Calculated properties

At the r2SCAN+rVV10 level, C$_{16}$H$_{14}$N$_{4}$S$_{2}$ in Pc shows an E_above_hull of 234 meV/atom, a cohesive energy (E$_{coh}$) of 5.01 eV atom⁻¹ and a ρ of 1.49 g/cc.
At the r2SCAN+rVV10 level, K$_{2}$AgMgBr$_{5}$ in Cmc2$_{1}$ shows a volume of 29 Å^3/atom.
At the r²SCAN level, La$_{3}$CoSi$_{3}$ in P$\bar{1}$ shows a density of electronic states at ε$_{F}$ of 0.51 per eV per atom.
According to r2SCAN shifted to the HSE06 gap, Pu(SeO3)2 in P21/c has a photon energy hν at the 1 per micron onset of direct absorption of 2.79 eV, a calculated E$_{onset}$ − E$_{g}$ of 0.07 eV, a photon energy hν at the 10 per micron onset of direct absorption of 3.69 eV, a direct absorption coefficient at 589 nm of 0.00 per μm and an ideal solar conversion efficiency of a 0.5 micron thick PV cell without phonon-assisted absorption of 6.9 %.
According to r2SCAN+U, Y$_{2}$FeCrO$_{6}$ in P2$_{1}$/c has a ratio of bulk to shear moduli (K/G) of 2.06, a longitudinal speed of sound of 7.60 km/s, a shear-wave speed c$_{s}$ of 4.13 km/s, a Debye velocity of 4.61 km/s, a Debye temperature θ$_{D}$ of 614 K and a minimum phonon thermal conductivity of 1.8 W m-1 K-1.
At the r²SCAN level, CaIr$_{2}$Al$_{2}$ in P4/mbm shows a volume of 16 Å^3/atom.
At the r²SCAN level, K2SrBe2Cl8 in R-3m shows an in-plane electron effective mass m*$_{ab}$ of 0.52 mₑ and an electron effective mass along c of 0.65 mₑ.
At the r2SCAN+U level, La3VO6 in Cmc21 shows a shear modulus μ of 44.9 GPa, a Young's modulus E of 120 GPa, a Poisson's ratio ν of 0.33, a ρ of 5.85 g/cc, a B of 119 GPa and a universal elastic anisotropy index of 0.31.
According to r²SCAN, Ni$_{4}$IrPd$_{3}$ in I4/mmm has a K$_{0}$ of 206 GPa.
At the r2SCAN+rVV10 level, Cs2AgPuI6 in C2/m shows a ΔH$_{f}$ of -1.4 eV atom⁻¹.
According to r2SCAN+rVV10, K$_{2}$VTe$_{3}$ in P$\bar{1}$ has a mean Bader atomic volume of potassium of 23.1 Å³, a mean Bader atomic volume of vanadium of 13.3 Å³ and a mean Bader atomic volume of tellurium of 53.4 Å³.
According to r²SCAN, YSc$_{5}$Ru$_{4}$ in P4/mmm has an interband ε$_{2}$ at 0.5 eV of 83, an interband ε$_{2}$ at 0.75 eV of 44, an interband ε$_{2}$ at 1 eV of 27, an interband ε$_{2}$ at 1.25 eV of 16, an interband ε$_{2}$ at 1.5 eV of 12 and an interband ε$_{2}$ at 2 eV of 11.
According to r²SCAN, AgSn5 in Cmmm has a ρ × λ (worst axis) of 17.2 ×10⁻¹⁶ Ω m².
At the r²SCAN level, TaVGeC in P-6m2 shows a mean Bader atomic volume of tantalum of 12.8 Å³, a mean Bader atomic volume of vanadium of 9.1 Å³, a mean Bader atomic volume of germanium of 18.9 Å³ and a mean Bader atomic volume of carbon of 11.2 Å³.
According to r²SCAN, Ba$_{2}$ZnGa$_{3}$ in Fmmm has a nearest-neighbour Ga–Ga distance of 2.53 Å, a shortest Zn–Ga bond length of 2.55 Å and a shortest Ba–Zn bond length of 3.59 Å.
At the r²SCAN level, Ni$_{2}$Pt$_{2}$Cu in Immm shows a number of electrons in occupied 3d states per Ni atom of 8.7, an occupied Ni 3d band center relative to the Fermi level of -2.06 eV, a number of electrons in occupied 5d states per Pt atom of 9.1, an occupied Pt 5d band center relative to the Fermi level of -3.51 eV, a number of electrons in occupied 3d states per Cu atom of 9.7 and an occupied Cu 3d band center relative to the Fermi level of -2.58 eV.